Crystal & Functional & Remark & Hole barrier from the lower sheet into the upper [eV] \\
\hline
MoSTe/W$_{0.25}$Mo$_{0.75}$Se$_2$ van der Waals heterostructure & r2SCAN+rVV10 with HSE06 band edges & this method failed a lab check: barrier for holes & -0.689 \\